Calculated properties

formula  symmetry  system  theory  proportion of lattice thermal conductivity due to interband phonon tunnelling at room temperature (Boltzmann transport, HSE06, modified mass for one element) [%]  relative contribution of four-phonon processes to the scattering of heat-carrying modes at room temperature, from the HSE06 Boltzmann transport equation with the atomic mass of one element modified [%]  MFP above which phonons carry half of the heat at room temperature (HSE06 Boltzmann transport, mass of one element altered) [nm]  a-axis lattice thermal conductivity at room temperature (BTE, HSE06, atomic mass of one element modified) [W/mK]  b-axis lattice thermal conductivity κ_lat at room temperature with mass substitution on one element (HSE06, phonon BTE) [W/mK]  κ_lat,c (300 K, BTE, HSE06, mass substitution on one element) [W/mK]
Sm2Sn2O7 (samarium stannate)  Fd-3m, no. 227  temperature: 300, grain: 20, mass of: Sm, mass: 30.0  Boltzmann equation in the hybrid HSE06, with Sm's mass set to 30  10.09  5.7  57.1  6.06  6.06  6.06